{"formula": "GaN", "case": "substitutional iron on the gallium site neighboring substitutional scandium on the gallium site (FeGa–ScGa), charge +1, spin 2, about C1 symmetry, nucleus: Fe with 4 N at 1.87 to 1.94 Å, part of the defect and with the most spin", "xc": "r²SCAN on HSE06 geometries", "remark": "transition-metal guests' couplings missed their lab check; the orbital term is left out, and may be large", "isotropic ⁵⁷Fe hyperfine coupling a [MHz]": -10.4, "axial ⁵⁷Fe hyperfine coupling b (A∥ = a + 2b) [MHz]": 2.32}